First-principles data

At the DFT (r2SCAN) level, Ca2 Dy1 O6 Ta1 in R3 (remark: 4f levels left out) shows a computed E_gap of 5.19 eV.
At the revTPSS level, Ba1 Ge2 Ni1 Pd1 in I-4m2 shows a computed E_gap of 0.00 eV.